crystal	method	remark	static dielectric constant
a-Si0.57P0.27Ti0.16O2.135	DFT-r2SCAN	a learned potential made the glass	4.915